Simulation summary

formula, symmetry, theory, result
ScPtGaGe, Cmc21, r2SCAN, Im ε_inter at ħω = 3 eV 16; Im ε_inter at ħω = 5 eV 9.6
Au2AgSb, Pmmm, r2SCAN, C11 125 GPa; C12 76.7 GPa; C13 60.5 GPa; C22 129 GPa; C23 116 GPa; C33 138 GPa
Ta₂NbSe₄, "C2/m, monoclinic", r2SCAN, Ta–Se nearest-neighbor distance 2.57 Å; Nb–Se nearest-neighbor distance 2.63 Å
V₃Mo₂Cr, "Cmmm, orthorhombic", r2SCAN, ⟨V_Bader⟩(V) 11.1 Å^3; ⟨V_Bader⟩(Mo) 17.9 Å^3; ⟨V_Bader⟩(Cr) 14.0 Å^3
Ni₈SnAs₂, "P1̄, triclinic", r2SCAN, E_f -0.16 eV/atom
CsK₂CuO₂, "Pnnm, orthorhombic", HSE06, calculated bandgap energy 3.03 eV
CaV₂O₆ (calcium metavanadate), "Pmn2₁, orthorhombic", r2SCAN, electron density-of-states effective mass 3.3 mₑ; effective conduction band density of states (300 K) 1.5e+20 cm⁻³; spacing of the two lowest CBs 0.25 eV; valence-band hole effective mass 7.0 mₑ; hole DOS mass mdh 6.9 mₑ; valence band effective density of states Nv at 300 K 4.5e+20 cm⁻³
K4HgAs2, R-3m, r2SCAN+rVV10, electron density-of-states effective mass 0.28 mₑ; effective conduction band density of states (300 K) 3.8e+18 cm⁻³; spacing of the two lowest CBs 1.75 eV; valence-band hole effective mass 3.6 mₑ; hole DOS mass mdh 8.8 mₑ; valence band effective density of states Nv at 300 K 6.6e+20 cm⁻³